DFT-r2SCAN gives Fe3Pt (P4/mbm) a ρ_calc of 11.47 g cm⁻³, an energy above the convex hull of competing phases of 39 meV atom⁻¹, a crystal binding energy relative to isolated atoms of 5.09 eV per atom and a DOS at E_F of 0.57 per eV per atom.

r²SCAN+U predicts that manganese tetrafluoride (P-421m, #113) (element: Li) has an average binding energy of interstitial Li of 5.72 eV per atom, an average Li insertion potential vs. Li metal of 5.72 V, a volume increase of the Li-filled structure relative to the unfilled host of 12.2 %, a moles of Li atoms taken up per mole of host formula units of 0.5 and a ΔE vs. competing phases (Li-filled host) of 25 meV atom⁻¹.